Computed values

Crystal, Case, Functional, Result
transition state of the gas-phase ligand exchange Rh(MeCp)(chd) + AlCl3 → Rh(chd)Cl + Al(MeCp)Cl2, "singlet path, step 1 of 2; chd: 1,3-cyclohexadiene", ωB97X-D3(BJ), r(Al–C) for the bond made in the reaction 2.04 angstrom; Al-C MBO (bond formed on reaction) 0.75
"Al(C2H5)(NH2)2 + NH3 → Al(NH2)3 + C2H6 TS (protolysis, gas phase)", on the singlet surface, ωB97X-D3(BJ), breaking Al–C bond length 2.17 angstrom; Mayer bond order of the scissile aluminum–carbon bond 0.58; breaking H–N bond length 1.31 angstrom; Mayer bond order of the scissile hydrogen–nitrogen bond 0.43; forming Al–N bond length 1.92 angstrom; Mayer bond order of the forming Al-N bond 0.68
the transition state of the gas-phase ligand exchange Rh(EtCp)(CO)2 + Al(CH3)3 → Rh(CH3)(CO)2 + Al(EtCp)(CH3)2, "singlet path, step 1 of 2", ωB97X-D3(BJ), r(Al–C) for the bond made in the reaction 2.43 angstrom; Al-C MBO (bond formed on reaction) 0.29
transition state of the gas-phase ligand exchange Pt(MeCp)(CH3)3 + Al(C2H5)3 → Pt(C2H5)(MeCp)(CH3)2 + Al(C2H5)2(CH3), step 1 of the 2-step singlet mechanism, ωB97X-D3(BJ), r(Al–C) for the bond made in the reaction 2.35 angstrom; Al-C MBO (bond formed on reaction) 0.34
reaction Al(CH3)3(g) + Si2Cl6(g) → Al(SiCl3)(CH3)2(g) + SiCl3CH3(g), -, ωB97X-D3(BJ), length of the first reactant's aluminum–carbon bond undergoing reaction 1.96 angstrom; Mayer bond order of the reacting Al-C bond in the first reactant 1.05; q_Hirshfeld(Al) in the first reactant 0.59 e; bond length r(Si–Si) for the reacting bond of reactant 2 2.31 angstrom; order of the reacting silicon-silicon bond in the second reactant from Mayer analysis 0.90; Hirshfeld charge of the reacting Si atom in the second reactant 0.24 e
vapor-phase conversion of Al(CH3)2Cl to Al(CH3CH(CH3)O)(CH3)Cl by protonolysis with CH3CH(CH3)OH (byproduct CH4), -, ωB97X-D3(BJ), length of the first reactant's aluminum–carbon bond undergoing reaction 1.94 angstrom; Mayer bond order of the reacting Al-C bond in the first reactant 1.10; q_Hirshfeld(Al) in the first reactant 0.58 e; length of the hydrogen–oxygen bond that reacts in the second reactant 0.96 angstrom; second-reactant Mayer bond order for the H–O bond that undergoes reaction 0.98
intermediate minimum on the potential energy surface for the gas-phase ligand exchange W(CH3)6 + AlH3 → WH(CH3)5 + AlH2(CH3), "S = 0, new bonds formed and old bonds not yet broken", ωB97X-D3(BJ), r(Al–C) for the bond made in the reaction 2.07 angstrom; Al-C MBO (bond formed on reaction) 0.62
the gas-phase ligand exchange Ru(EtCp)(dmpd) + AlCl3 → Ru(dmpd)Cl + Al(EtCp)Cl2, "dmpd: 2,4-dimethylpentadienyl", ωB97X-D3(BJ), "Al-C bond length in the second product (bond formed by the reaction) 2.18 angstrom; Al-C Mayer BO (bond formed, product 2) 2.16; partial atomic charge of aluminum in the second product (Hirshfeld method) 0.45 e"
gas-phase ligand exchange NiCp(NO) + AlCl3 → NiCl(NO) + AlCpCl2, -, ωB97X-D3(BJ), "Al-C bond length in the second product (bond formed by the reaction) 2.19 angstrom; Al-C Mayer BO (bond formed, product 2) 2.18; partial atomic charge of aluminum in the second product (Hirshfeld method) 0.46 e"
exit-channel complex of the gas-phase Pt(CH3)2(CO)2 + AlH3 → PtH(CH3)(CO)2 + AlH2(CH3) ligand exchange, singlet spin state, ωB97X-D3(BJ), r(Al–C) for the bond made in the reaction 1.96 angstrom; Al-C MBO (bond formed on reaction) 1.07